{"compound": "Sc4SeS3", "space_group": "Pm-3m", "system": "Ti substituting for Sc (next to 6 S), 1 in 16", "method": "mBEEF", "DOS near EF (about ±0.4 eV) [states/eV per atom]": 0.615}
{"compound": "LaAu4AgGa2", "space_group": "R-3m", "method": "r2SCAN+SOC", "DOS near EF (about ±0.4 eV) [states/eV per atom]": 0.348}
{"compound": "C3Ge2Si4Sn", "space_group": "P3m1", "system": "neutral C-on-Ge antisite (site 1 of 2), 30 atoms/cell", "method": "r²SCAN", "DOS near EF (about ±0.4 eV) [states/eV per atom]": 0.101}
{"compound": "Nb2Pd9Y", "space_group": "P4/mmm", "system": "neutral Nb-on-Pd antisite (site 3 of 4), 24 atoms/cell", "method": "r²SCAN", "DOS near EF (about ±0.4 eV) [states/eV per atom]": 0.477}
{"compound": "CaGa3Zn2", "space_group": "P6/mmm", "method": "PBEsol", "DOS near EF (about ±0.4 eV) [states/eV per atom]": 0.343}
{"compound": "ordered PtSSe0.8Te0.2", "space_group": "P3m1", "system": "neutral Se vacancy (site 4 of 4), 45 atoms/cell", "method": "r2SCAN+D3(BJ)", "DOS near EF (about ±0.4 eV) [states/eV per atom]": 0.272}
{"compound": "C5GeSi6", "space_group": "Pm", "system": "P atom occupying a C lattice site (site 5 of 5), with 5% phosphorus", "method": "r2SCAN+rVV10", "DOS near EF (about ±0.4 eV) [states/eV per atom]": 0.103}
{"compound": "Ga4Ir3RuY2", "space_group": "P-4m2", "system": "neutral Ir-on-Ga antisite (site 1 of 3), 30 atoms/cell", "method": "HSE06", "DOS near EF (about ±0.4 eV) [states/eV per atom]": 0.410}
{"compound": "Hf6MnZr2", "space_group": "P-62m", "system": "Ti atom occupying a Zr lattice site, 1 of 6 replaced", "method": "HSE06", "DOS near EF (about ±0.4 eV) [states/eV per atom]": 0.878}
{"compound": "Al4CoPtRu2", "space_group": "P4/mmm", "system": "Fe atom occupying a Ru lattice site (site 1 of 2), 1 of 8 replaced", "method": "MS0", "DOS near EF (about ±0.4 eV) [states/eV per atom]": 0.284, "spin polarization ratio near the Fermi energy [%]": -13.54, "net spin magnetisation per cell [Bohr magnetons]": 4.646, "maximum local spin moment [Bohr magnetons]": 1.249}
{"compound": "beta-Ti3Au", "space_group": "Pm-3n", "system": "Na substituting for Au, 1 in 8", "method": "HSE12s", "DOS near EF (about ±0.4 eV) [states/eV per atom]": 0.676}
{"compound": "BaO8ScV2", "space_group": "P-3m1", "method": "EV93", "DOS near EF (about ±0.4 eV) [states/eV per atom]": 0.776, "maximum local spin moment [Bohr magnetons]": 0.001}